Task: estimate the DFT-HSE06 result for MgHgSi2As4 in I-4.
Answer: cell length a 5.896 Å, unit-cell parameter c 10.90 Å, calculated density 5.093 g/cm3, average nearest-neighbor distance 2.430 Å and mean separation ⟨d⟩ between silicon and its 4 closest neighbors 2.363 Å

Task: estimate the DFT-r2SCAN result for Al$_3$AsGaN$_3$ in No. 6.
Answer: electronic DOS in a window of about ±0.2 eV centered on the Fermi energy 0.087 states/eV per atom

Task: estimate the GW (G0W0@r²SCAN) result for Ba4SeTe3 in Cmmm (on the lattice of Pb4SeTe3).
Answer: computed min. direct gap 1.813 eV

Q: What does AK13 give for CsH$_2$K$_4$RbTe$_2$ in No. 139 (-1.5% uniaxial strain along [110])?
A: The mean electronic dielectric constant ε$_∞$ is 3.036 and the n$_∞$ (orientational average) is 1.742.